Relaxed structures from a DFT study of the reaction O-H* + (O)2Zr(NEtMe)2* → (O)3Zr(NEtMe)* + HNEtMe (later ligand exchange; following O-H* + Zr(NEtMe)4 → O-Zr(NEtMe)3* + HNEtMe and then O-H* + O-Zr(NEtMe)3* → (O)2Zr(NEtMe)2* + HNEtMe; the grafted Zr is bonded to two O and one OH of the surface) on hydroxylated α-Al2O3(0001), with 15.3 bridging OH per nm²

They can include metastable forms, forms that only their symmetry keeps from distorting, and reference structures, such as a clean host or a free molecule. Many lattices were held, and may come from another functional. Learned potentials proposed many of the starting structures, and made any amorphous part.

A slab (49 Al, 6 C, 35 H, 2 N, 84 O and 1 Zr atoms), relaxed in r2SCAN+rVV10 with the first 35 atoms held:
177
Lattice="12.5758 0 0 -6.2879 10.891 0 0 0 25" pbc="T T F"
Al 0.001 0 6
Al 8.085 1.556 6
Al 3.594 3.112 6
Al -0.897 4.668 6
Al 7.187 6.224 6
Al 2.696 7.78 6
Al -1.796 9.335 6
O 11.002 0.59 6.137
O 1.299 1.069 6.137
O 3.871 1.453 6.137
O 6.511 2.146 6.137
O 9.383 2.625 6.137
O -0.621 3.009 6.137
O 2.019 3.702 6.137
O 4.892 4.181 6.137
O 7.464 4.565 6.137
O -2.472 5.258 6.137
O 0.401 5.737 6.137
O 2.972 6.121 6.137
O 5.612 6.814 6.137
O -4.091 7.293 6.137
O -1.519 7.677 6.137
O 1.121 8.369 6.137
O 3.994 8.848 6.137
O 6.565 9.233 6.137
O -3.37 9.925 6.137
O -0.498 10.404 6.137
O 2.074 10.789 6.137
Al 5.391 1.038 7.002
Al 0.899 2.594 7.002
Al 8.984 4.149 7.002
Al 4.492 5.705 7.002
Al 0.001 7.261 7.002
Al -4.491 8.817 7.002
Al 3.594 10.373 7.002
Al 2.695 0.52 7.277
Al 10.781 2.076 7.278
Al 6.288 3.631 7.278
Al 1.798 5.187 7.279
Al -2.695 6.741 7.278
Al 5.39 8.298 7.278
Al 0.899 9.854 7.278
O 4.279 0.066 8.277
O 6.788 0.558 8.278
O 9.599 0.932 8.276
O -0.215 1.624 8.277
O 2.297 2.115 8.275
O 5.107 2.486 8.277
O 7.868 3.178 8.279
O 10.379 3.674 8.278
O 0.616 4.046 8.277
O 3.377 4.734 8.278
O 5.889 5.226 8.274
O 8.7 5.599 8.277
O -1.116 6.291 8.283
O 1.395 6.783 8.278
O 4.207 7.155 8.276
O 6.971 7.846 8.278
O -3.092 8.336 8.276
O -0.285 8.71 8.279
O 2.479 9.401 8.278
O 4.993 9.895 8.276
O -4.773 10.267 8.274
Al 0.006 0.002 9.146
Al 8.088 1.556 9.149
Al 3.593 3.111 9.148
Al 7.186 6.221 9.149
Al 2.695 7.776 9.148
Al -1.797 9.333 9.14
Al -0.895 4.667 9.15
Al 5.388 1.039 9.605
Al 0.896 2.601 9.61
Al 8.978 4.152 9.607
Al 4.487 5.703 9.608
Al -0.004 7.257 9.614
Al -4.493 8.813 9.604
Al 3.597 10.372 9.602
O -3.186 9.822 10.447
O 8.366 0.125 10.453
O 11.188 0.477 10.46
O 1.111 0.967 10.46
O 3.87 1.674 10.458
O 6.696 2.029 10.465
O 9.194 2.52 10.461
O -0.633 3.233 10.451
O 2.203 3.591 10.465
O 4.71 4.071 10.454
O 7.459 4.786 10.461
O -2.292 5.152 10.472
O 0.206 5.634 10.474
O 2.967 6.344 10.459
O 5.798 6.701 10.457
O 8.296 7.181 10.459
O -1.523 7.898 10.478
O 1.298 8.264 10.466
O 3.811 8.741 10.455
O 6.569 9.46 10.459
O -0.681 10.294 10.466
Al 2.693 0.521 11.382
Al 10.778 2.07 11.378
Al 6.288 3.626 11.384
Al 1.804 5.187 11.424
Al -2.705 6.733 11.405
Al 5.399 8.303 11.38
Al 0.918 9.861 11.361
Al 12.553 0.024 11.714
Al 8.063 1.575 11.72
Al 3.577 3.13 11.709
Al -0.939 4.683 11.712
Al 7.15 6.242 11.714
Al 2.706 7.785 11.712
Al -1.829 9.357 11.69
O 4.249 7.323 12.539
O -2.982 8.24 12.549
O 6.941 0.427 12.596
H 4.814 0.602 12.645
O 9.603 1.09 12.559
O -0.422 1.546 12.619
O 2.449 1.998 12.6
H 0.329 2.166 12.638
O 5.115 2.645 12.562
O 7.659 3.092 12.627
O 10.523 3.538 12.601
H 8.416 3.703 12.646
O 0.602 4.247 12.562
O 3.177 4.636 12.61
O 6.036 5.105 12.607
O 8.681 5.767 12.571
O 1.635 6.681 12.639
O 6.77 7.773 12.617
H 7.525 8.388 12.61
O -0.301 8.902 12.632
O 2.274 9.314 12.598
O 5.141 9.784 12.599
H 3.021 9.939 12.643
O -4.772 10.445 12.571
O -2.219 10.865 12.619
H 3.902 5.28 12.67
O -1.36 6.199 12.674
H 7.313 0.148 13.438
H 2.838 1.733 13.438
H -1.645 3.253 13.424
H 6.446 4.817 13.428
H 5.533 9.486 13.425
H 9.777 1.349 13.465
H 5.268 2.926 13.465
H 0.7 4.433 13.52
H 8.85 5.999 13.484
H 4.4 7.5 13.468
H -2.847 8.101 13.487
H -0.265 9.341 13.515
H -4.637 10.766 13.464
Zr 0.096 6.938 13.775
H 2.486 3.745 14.819
H 2.127 8.802 14.966
H -1.761 4.709 15.093
N 0.233 5.34 15.163
H -2.627 9.05 15.152
N 0.062 8.518 15.271
H -2.369 7.284 15.354
H -0.64 3.432 15.588
H 2.142 6.035 15.634
C -0.845 4.515 15.664
C 1.378 8.891 15.762
C 2.17 3.906 15.854
C -2.312 8.266 15.851
C 1.446 5.248 15.966
H 1.405 9.941 16.106
H 1.526 3.078 16.164
C -0.903 8.542 16.349
H 3.056 3.893 16.496
H 1.704 8.274 16.619
H -1.065 4.72 16.725
H -3.033 8.237 16.672
H -0.895 9.525 16.852
H 1.222 5.464 17.026
H -0.643 7.802 17.132

A slab (49 Al, 6 C, 35 H, 2 N, 84 O and 1 Zr atoms), relaxed in r2SCAN+rVV10 with the first 35 atoms held:
177
Lattice="12.5758 0 0 -6.2879 10.891 0 0 0 25" pbc="T T F"
Al 0.001 0 6
Al 8.085 1.556 6
Al 3.594 3.112 6
Al -0.897 4.668 6
Al 7.187 6.224 6
Al 2.696 7.78 6
Al -1.796 9.335 6
O 11.002 0.59 6.137
O 1.299 1.069 6.137
O 3.871 1.453 6.137
O 6.511 2.146 6.137
O 9.383 2.625 6.137
O -0.621 3.009 6.137
O 2.019 3.702 6.137
O 4.892 4.181 6.137
O 7.464 4.565 6.137
O -2.472 5.258 6.137
O 0.401 5.737 6.137
O 2.972 6.121 6.137
O 5.612 6.814 6.137
O -4.091 7.293 6.137
O -1.519 7.677 6.137
O 1.121 8.369 6.137
O 3.994 8.848 6.137
O 6.565 9.233 6.137
O -3.37 9.925 6.137
O -0.498 10.404 6.137
O 2.074 10.789 6.137
Al 5.391 1.038 7.002
Al 0.899 2.594 7.002
Al 8.984 4.149 7.002
Al 4.492 5.705 7.002
Al 0.001 7.261 7.002
Al -4.491 8.817 7.002
Al 3.594 10.373 7.002
Al 2.697 0.519 7.278
Al 10.78 2.075 7.279
Al 6.289 3.631 7.278
Al 1.797 5.187 7.279
Al -2.694 6.742 7.278
Al 5.39 8.298 7.278
Al 0.898 9.854 7.279
O 4.276 0.068 8.276
O 6.789 0.559 8.276
O 9.599 0.932 8.279
O -0.214 1.624 8.279
O 2.296 2.116 8.276
O 5.107 2.487 8.275
O 7.87 3.177 8.279
O 10.381 3.671 8.277
O 0.616 4.044 8.278
O 3.377 4.734 8.276
O 5.89 5.227 8.272
O 8.701 5.598 8.275
O -1.114 6.29 8.278
O 1.396 6.782 8.274
O 4.208 7.155 8.274
O 6.971 7.847 8.277
O -3.094 8.339 8.276
O -0.285 8.711 8.278
O 2.481 9.403 8.276
O 4.994 9.895 8.275
O -4.772 10.268 8.275
Al 0.004 0 9.145
Al 3.595 3.112 9.148
Al -0.895 4.669 9.146
Al 7.187 6.222 9.145
Al 2.693 7.778 9.145
Al 8.086 1.552 9.153
Al -1.797 9.336 9.15
Al 5.389 1.039 9.605
Al 0.9 2.598 9.61
Al 8.977 4.146 9.604
Al 4.487 5.704 9.605
Al -0.001 7.264 9.61
Al -4.485 8.818 9.605
Al 3.589 10.374 9.606
O 8.361 0.118 10.466
O 11.19 0.476 10.462
O 1.116 0.964 10.463
O 3.871 1.676 10.46
O 6.697 2.032 10.463
O 9.197 2.518 10.463
O -0.625 3.23 10.462
O 2.2 3.592 10.468
O 4.71 4.072 10.452
O 7.459 4.787 10.456
O -2.289 5.142 10.464
O 0.207 5.634 10.472
O 2.971 6.344 10.456
O 5.799 6.702 10.456
O 8.293 7.18 10.454
O -1.534 7.89 10.457
O 1.315 8.268 10.451
O 3.817 8.743 10.455
O 6.574 9.459 10.461
O -3.179 9.82 10.461
O -0.685 10.302 10.456
Al 2.704 0.513 11.384
Al 10.779 2.065 11.381
Al 6.289 3.626 11.379
Al 1.804 5.193 11.421
Al -2.706 6.733 11.375
Al 5.401 8.302 11.375
Al 0.888 9.845 11.404
Al 12.56 0.024 11.71
Al 8.065 1.57 11.721
Al 3.574 3.134 11.708
Al -0.93 4.668 11.707
Al 7.152 6.243 11.711
Al 2.709 7.793 11.702
Al -1.777 9.358 11.718
O 4.249 7.319 12.536
O -2.956 8.234 12.545
O 6.931 0.451 12.596
O 9.607 1.092 12.566
O -0.417 1.543 12.624
O 2.452 1.998 12.605
H 0.333 2.165 12.65
O 5.113 2.655 12.563
O 7.664 3.097 12.623
O 10.53 3.537 12.614
H 8.421 3.708 12.634
O 0.605 4.26 12.593
O 3.177 4.645 12.607
O 6.04 5.108 12.607
O 8.689 5.766 12.555
O -1.366 6.182 12.645
O 1.619 6.695 12.618
O 6.775 7.775 12.618
H 7.518 8.403 12.598
O -0.263 8.92 12.591
O 2.295 9.312 12.627
O 5.145 9.783 12.595
H 3.047 9.932 12.643
O -4.771 10.446 12.589
O -2.216 10.87 12.64
H 4.831 0.591 12.654
H 3.902 5.29 12.661
H 7.263 0.122 13.434
H 2.863 1.733 13.433
H -1.615 3.25 13.425
H 6.45 4.813 13.424
H 5.533 9.487 13.422
H 9.775 1.375 13.465
H 5.263 2.95 13.462
H 0.721 4.56 13.513
H 8.885 5.953 13.472
H 4.39 7.512 13.463
H -2.975 8.122 13.493
H -4.664 10.834 13.46
Zr 0.014 7.175 13.576
H -0.861 9.552 14.73
H 2.49 4.091 14.855
H 1.527 9.446 14.879
H -1.668 5.046 15.195
N 0.297 5.768 15.209
N -0.44 8.827 15.316
H -2.645 7.203 15.369
H -3.158 8.916 15.389
H 2.238 6.438 15.547
H -0.506 3.893 15.846
C -0.754 4.968 15.797
C 0.885 9.292 15.754
C 2.241 4.33 15.893
C 1.541 5.691 15.956
C -2.696 8.114 15.977
H 1.614 3.535 16.305
H 0.825 10.223 16.333
H 1.335 8.522 16.385
H 3.17 4.351 16.474
C -1.315 8.516 16.452
H -1.007 5.273 16.832
H -3.354 7.901 16.821
H 1.38 5.965 17.02
H -0.846 7.696 17.005
H -1.383 9.381 17.13

A slab (49 Al, 3 C, 26 H, 1 N, 84 O and 1 Zr atoms), relaxed in r2SCAN+rVV10 with the first 35 atoms held:
164
Lattice="12.5758 0 0 -6.2879 10.891 0 0 0 25" pbc="T T F"
Al 0.001 0 6
Al 8.085 1.556 6
Al 3.594 3.112 6
Al -0.897 4.668 6
Al 7.187 6.224 6
Al 2.696 7.78 6
Al -1.796 9.335 6
O 11.002 0.59 6.137
O 1.299 1.069 6.137
O 3.871 1.453 6.137
O 6.511 2.146 6.137
O 9.383 2.625 6.137
O -0.621 3.009 6.137
O 2.019 3.702 6.137
O 4.892 4.181 6.137
O 7.464 4.565 6.137
O -2.472 5.258 6.137
O 0.401 5.737 6.137
O 2.972 6.121 6.137
O 5.612 6.814 6.137
O -4.091 7.293 6.137
O -1.519 7.677 6.137
O 1.121 8.369 6.137
O 3.994 8.848 6.137
O 6.565 9.233 6.137
O -3.37 9.925 6.137
O -0.498 10.404 6.137
O 2.074 10.789 6.137
Al 5.391 1.038 7.002
Al 0.899 2.594 7.002
Al 8.984 4.149 7.002
Al 4.492 5.705 7.002
Al 0.001 7.261 7.002
Al -4.491 8.817 7.002
Al 3.594 10.373 7.002
Al 2.696 0.519 7.279
Al 10.779 2.076 7.279
Al 6.289 3.63 7.279
Al 1.796 5.188 7.279
Al -2.694 6.742 7.278
Al 5.391 8.298 7.277
Al 0.898 9.855 7.28
O 4.275 0.069 8.279
O 6.786 0.557 8.277
O 9.597 0.931 8.279
O -0.216 1.626 8.28
O 2.295 2.119 8.28
O 5.105 2.486 8.277
O 7.871 3.174 8.279
O 10.384 3.669 8.279
O 0.614 4.046 8.284
O 3.377 4.734 8.277
O 5.891 5.226 8.273
O 8.703 5.596 8.275
O -1.113 6.29 8.282
O 1.395 6.782 8.276
O 4.21 7.156 8.27
O 6.973 7.845 8.277
O -3.093 8.338 8.275
O -0.286 8.712 8.277
O 2.48 9.402 8.276
O 4.993 9.896 8.272
O -4.774 10.269 8.274
Al 0.002 0.001 9.141
Al 3.594 3.115 9.145
Al 7.192 6.218 9.146
Al 2.694 7.776 9.141
Al 8.083 1.55 9.156
Al -0.897 4.671 9.156
Al -1.797 9.334 9.153
Al 5.385 1.038 9.607
Al 0.897 2.604 9.608
Al 8.982 4.142 9.607
Al 4.495 5.705 9.602
Al -0.003 7.267 9.611
Al -4.487 8.811 9.602
Al 3.586 10.375 9.605
O 4.712 4.071 10.449
O 2.983 6.353 10.441
O 3.825 8.746 10.449
O 8.357 0.118 10.464
O 11.187 0.473 10.461
O 1.105 0.968 10.463
O 3.858 1.684 10.463
O 6.695 2.03 10.463
O 9.199 2.514 10.468
O -0.617 3.228 10.477
O 2.192 3.602 10.481
O 7.462 4.781 10.456
O -2.284 5.137 10.462
O 0.212 5.641 10.487
O 5.806 6.696 10.454
O 8.298 7.176 10.454
O -1.531 7.897 10.465
O 1.307 8.272 10.458
O 6.57 9.454 10.453
O -3.187 9.821 10.451
O -0.694 10.299 10.463
Al 2.686 0.519 11.366
Al 10.78 2.061 11.387
Al 6.293 3.62 11.381
Al 1.822 5.227 11.419
Al -2.7 6.729 11.388
Al 5.413 8.29 11.377
Al 0.884 9.853 11.406
Al 8.065 1.562 11.728
Al 3.584 3.143 11.702
Al -0.929 4.669 11.725
Al 7.158 6.232 11.713
Al 2.738 7.816 11.693
Al -1.813 9.372 11.725
Al 6.254 10.883 11.705
O 4.266 7.314 12.53
O 4.034 0.013 12.614
O 6.919 0.445 12.581
H 4.802 0.613 12.649
O 9.611 1.083 12.566
O -0.419 1.509 12.633
H 0.415 2 12.609
O 2.394 2.051 12.614
O 5.105 2.647 12.563
O 7.662 3.088 12.625
O -2.034 3.525 12.615
H 8.414 3.706 12.637
O 3.182 4.639 12.607
O 6.042 5.097 12.604
O 8.691 5.753 12.553
O -1.374 6.183 12.634
O 1.683 6.702 12.603
O 6.786 7.766 12.611
O -2.981 8.24 12.552
H 7.551 8.369 12.595
O -0.309 8.944 12.638
O 2.274 9.308 12.62
O 5.143 9.76 12.6
O -4.771 10.45 12.557
O 0.604 4.419 12.679
H 3.9 5.289 12.685
H 2.999 9.955 12.682
H 1.03 3.653 13.073
H 2.801 1.744 13.431
H 6.452 4.811 13.425
H 5.537 9.466 13.426
H 7.151 0.113 13.451
H 9.761 1.344 13.476
H 5.257 2.94 13.463
H -1.64 3.266 13.452
H 8.909 5.933 13.467
Zr 0.064 7.218 13.489
H 4.388 7.519 13.458
H -2.889 8.109 13.496
H -4.612 10.701 13.467
H -1.855 9.035 15.155
H 1.978 6.225 15.439
H -2.591 7.41 15.351
N 0.117 7.2 15.578
C -2.084 8.235 15.872
C 1.295 6.627 16.199
C -0.82 7.718 16.542
H -2.789 8.638 16.602
H 1.858 7.368 16.792
H 1.039 5.795 16.877
H -0.366 8.534 17.136
H -1.095 6.936 17.274

A slab (49 Al, 3 C, 26 H, 1 N, 84 O and 1 Zr atoms), relaxed in r2SCAN+rVV10 with the first 35 atoms held:
164
Lattice="12.5758 0 0 -6.2879 10.891 0 0 0 25" pbc="T T F"
Al 0.001 0 6
Al 8.085 1.556 6
Al 3.594 3.112 6
Al -0.897 4.668 6
Al 7.187 6.224 6
Al 2.696 7.78 6
Al -1.796 9.335 6
O 11.002 0.59 6.137
O 1.299 1.069 6.137
O 3.871 1.453 6.137
O 6.511 2.146 6.137
O 9.383 2.625 6.137
O -0.621 3.009 6.137
O 2.019 3.702 6.137
O 4.892 4.181 6.137
O 7.464 4.565 6.137
O -2.472 5.258 6.137
O 0.401 5.737 6.137
O 2.972 6.121 6.137
O 5.612 6.814 6.137
O -4.091 7.293 6.137
O -1.519 7.677 6.137
O 1.121 8.369 6.137
O 3.994 8.848 6.137
O 6.565 9.233 6.137
O -3.37 9.925 6.137
O -0.498 10.404 6.137
O 2.074 10.789 6.137
Al 5.391 1.038 7.002
Al 0.899 2.594 7.002
Al 8.984 4.149 7.002
Al 4.492 5.705 7.002
Al 0.001 7.261 7.002
Al -4.491 8.817 7.002
Al 3.594 10.373 7.002
Al 2.697 0.519 7.278
Al 10.779 2.075 7.28
Al 6.289 3.63 7.277
Al 1.797 5.188 7.279
Al -2.693 6.742 7.279
Al 5.391 8.298 7.276
Al 0.898 9.854 7.279
O 4.275 0.069 8.28
O 6.786 0.557 8.277
O 9.597 0.931 8.279
O -0.216 1.626 8.28
O 2.295 2.119 8.28
O 5.106 2.487 8.277
O 7.871 3.174 8.279
O 10.384 3.669 8.28
O 0.614 4.047 8.283
O 3.377 4.734 8.275
O 5.891 5.226 8.272
O 8.703 5.596 8.276
O -1.113 6.291 8.282
O 1.395 6.781 8.275
O 4.211 7.156 8.269
O 6.974 7.845 8.277
O -3.093 8.338 8.276
O -0.286 8.711 8.278
O 2.481 9.402 8.275
O 4.994 9.896 8.272
O -4.773 10.269 8.274
Al 0.003 0.001 9.141
Al 3.595 3.116 9.145
Al 7.193 6.219 9.146
Al 2.695 7.776 9.139
Al 8.083 1.55 9.156
Al -0.897 4.672 9.155
Al -1.798 9.334 9.156
Al 5.385 1.038 9.608
Al 0.897 2.604 9.608
Al 8.98 4.142 9.607
Al 4.496 5.706 9.6
Al -0.003 7.268 9.611
Al -4.486 8.812 9.603
Al 3.586 10.375 9.605
O 4.71 4.072 10.449
O 2.984 6.353 10.437
O 3.828 8.746 10.448
O 8.357 0.118 10.464
O 11.187 0.473 10.461
O 1.106 0.968 10.462
O 3.858 1.685 10.463
O 6.694 2.03 10.462
O 9.198 2.514 10.468
O -0.617 3.228 10.478
O 2.191 3.604 10.481
O 7.461 4.781 10.456
O -2.286 5.136 10.463
O 0.209 5.643 10.487
O 5.807 6.697 10.452
O 8.299 7.177 10.456
O -1.532 7.894 10.468
O 1.311 8.273 10.453
O 6.571 9.456 10.454
O -3.187 9.819 10.455
O -0.693 10.298 10.463
Al 2.688 0.518 11.366
Al 10.779 2.06 11.386
Al 6.292 3.62 11.381
Al 1.823 5.231 11.415
Al -2.703 6.729 11.389
Al 5.415 8.291 11.377
Al 0.884 9.848 11.409
Al 8.063 1.56 11.728
Al 3.581 3.145 11.701
Al -0.932 4.668 11.723
Al 7.156 6.232 11.713
Al 2.742 7.82 11.69
Al -1.805 9.373 11.731
Al 6.255 10.884 11.706
O 4.268 7.313 12.527
O 4.036 0.015 12.612
O 6.917 0.443 12.58
H 4.803 0.615 12.65
O 9.611 1.083 12.566
O -0.418 1.511 12.633
H 0.417 2.001 12.607
O 2.392 2.054 12.613
O 5.103 2.648 12.563
O 7.66 3.087 12.625
O -2.034 3.522 12.615
H 8.413 3.704 12.637
O 3.179 4.641 12.608
O 6.041 5.098 12.604
O 8.687 5.754 12.555
O -1.384 6.178 12.642
O 1.684 6.709 12.591
O 6.787 7.767 12.611
O -2.977 8.243 12.565
H 7.55 8.371 12.596
O -0.3 8.934 12.633
O 2.281 9.312 12.618
O 5.144 9.761 12.6
O -4.771 10.451 12.557
O 0.6 4.432 12.683
H 3.897 5.292 12.685
H 3.004 9.962 12.674
H 1.024 3.672 13.089
H 2.796 1.753 13.433
H -1.636 3.258 13.449
H 6.451 4.81 13.424
H 5.532 9.466 13.428
H 7.134 0.113 13.455
H 9.759 1.342 13.476
H 5.256 2.938 13.463
H 8.897 5.938 13.47
Zr 0.064 7.196 13.486
H 4.389 7.503 13.458
H -2.879 8.113 13.509
H -4.609 10.701 13.467
H 2.521 6.246 15.193
H 2.597 8.017 15.157
H -2.097 7.361 15.492
N 0.004 7.254 15.573
C 2.447 7.149 15.811
C -1.278 7.373 16.228
H 3.262 7.129 16.54
C 1.101 7.233 16.515
H -1.375 8.311 16.801
H -1.475 6.54 16.925
H 1.077 8.138 17.149
H 0.995 6.379 17.209

A slab (49 Al, 3 C, 26 H, 1 N, 84 O and 1 Zr atoms), relaxed in r2SCAN+rVV10 with the first 35 atoms held:
164
Lattice="12.5758 0 0 -6.2879 10.891 0 0 0 25" pbc="T T F"
Al 0.001 0 6
Al 8.085 1.556 6
Al 3.594 3.112 6
Al -0.897 4.668 6
Al 7.187 6.224 6
Al 2.696 7.78 6
Al -1.796 9.335 6
O 11.002 0.59 6.137
O 1.299 1.069 6.137
O 3.871 1.453 6.137
O 6.511 2.146 6.137
O 9.383 2.625 6.137
O -0.621 3.009 6.137
O 2.019 3.702 6.137
O 4.892 4.181 6.137
O 7.464 4.565 6.137
O -2.472 5.258 6.137
O 0.401 5.737 6.137
O 2.972 6.121 6.137
O 5.612 6.814 6.137
O -4.091 7.293 6.137
O -1.519 7.677 6.137
O 1.121 8.369 6.137
O 3.994 8.848 6.137
O 6.565 9.233 6.137
O -3.37 9.925 6.137
O -0.498 10.404 6.137
O 2.074 10.789 6.137
Al 5.391 1.038 7.002
Al 0.899 2.594 7.002
Al 8.984 4.149 7.002
Al 4.492 5.705 7.002
Al 0.001 7.261 7.002
Al -4.491 8.817 7.002
Al 3.594 10.373 7.002
Al 2.696 0.519 7.278
Al 10.779 2.076 7.28
Al 6.29 3.63 7.278
Al 1.797 5.188 7.278
Al -2.693 6.742 7.279
Al 5.391 8.298 7.277
Al 0.898 9.855 7.279
O 4.275 0.069 8.279
O 6.786 0.558 8.278
O 9.598 0.931 8.279
O -0.216 1.626 8.279
O 2.295 2.119 8.28
O 5.105 2.486 8.277
O 7.871 3.174 8.279
O 10.384 3.669 8.28
O 0.614 4.047 8.283
O 3.377 4.734 8.276
O 5.891 5.226 8.272
O 8.703 5.596 8.275
O -1.113 6.29 8.282
O 1.395 6.782 8.276
O 4.211 7.156 8.271
O 6.973 7.845 8.277
O -3.093 8.338 8.275
O -0.286 8.711 8.278
O 2.481 9.402 8.276
O 4.993 9.896 8.273
O -4.774 10.269 8.274
Al 0.002 0.001 9.141
Al 3.594 3.115 9.145
Al 7.192 6.219 9.146
Al 2.694 7.776 9.141
Al 8.084 1.551 9.156
Al -0.897 4.671 9.157
Al -1.797 9.334 9.153
Al 5.386 1.038 9.607
Al 0.898 2.604 9.608
Al 8.982 4.142 9.607
Al 4.495 5.706 9.601
Al -0.003 7.267 9.611
Al -4.486 8.811 9.602
Al 3.586 10.374 9.605
O 4.712 4.071 10.449
O 2.983 6.353 10.441
O 3.825 8.746 10.449
O 8.357 0.118 10.464
O 11.187 0.472 10.461
O 1.105 0.968 10.463
O 3.858 1.685 10.463
O 6.695 2.03 10.463
O 9.198 2.514 10.469
O -0.617 3.227 10.477
O 2.193 3.602 10.48
O 7.462 4.78 10.456
O -2.283 5.136 10.463
O 0.212 5.641 10.487
O 5.806 6.696 10.453
O 8.299 7.175 10.454
O -1.531 7.897 10.466
O 1.307 8.272 10.458
O 6.571 9.454 10.454
O -3.188 9.822 10.451
O -0.694 10.299 10.463
Al 2.686 0.519 11.366
Al 10.78 2.061 11.386
Al 6.293 3.621 11.381
Al 1.822 5.227 11.42
Al -2.699 6.728 11.389
Al 5.413 8.289 11.377
Al 0.883 9.852 11.406
Al 8.064 1.561 11.729
Al 3.584 3.145 11.7
Al -0.927 4.669 11.727
Al 7.159 6.232 11.712
Al 2.738 7.816 11.692
Al -1.812 9.373 11.725
Al 6.254 10.882 11.705
O 4.265 7.314 12.53
O 4.034 0.014 12.614
O 6.918 0.444 12.583
H 4.803 0.612 12.649
O 9.611 1.082 12.566
O -0.421 1.507 12.634
H 0.413 1.999 12.611
O 2.392 2.056 12.614
O 5.105 2.648 12.564
O 7.662 3.088 12.625
O -2.033 3.523 12.615
H 8.415 3.705 12.636
O 3.184 4.641 12.606
O 6.043 5.098 12.604
O 8.691 5.753 12.554
O -1.372 6.182 12.638
O 1.682 6.702 12.602
O 6.787 7.766 12.612
O -2.981 8.241 12.552
H 7.551 8.369 12.592
O -0.309 8.946 12.64
O 2.273 9.308 12.618
O 5.144 9.759 12.601
O -4.771 10.453 12.559
O 0.606 4.415 12.679
H 3.901 5.292 12.682
H 2.998 9.956 12.68
H 1.035 3.644 13.061
H 2.799 1.758 13.435
H 6.455 4.81 13.424
H 5.541 9.462 13.424
H 7.15 0.11 13.453
H 9.762 1.342 13.475
H 5.256 2.944 13.462
H -1.637 3.261 13.45
H 8.906 5.938 13.468
Zr 0.065 7.221 13.491
H 4.388 7.518 13.457
H -2.895 8.115 13.497
H -4.615 10.713 13.467
H -1.85 9.024 15.143
H 2.005 6.269 15.448
H -2.582 7.4 15.363
N 0.128 7.214 15.581
C -2.078 8.234 15.871
C 1.318 6.668 16.205
C -0.81 7.733 16.544
H -2.783 8.646 16.597
H 1.868 7.427 16.787
H 1.079 5.84 16.893
H -0.359 8.558 17.128
H -1.076 6.955 17.283
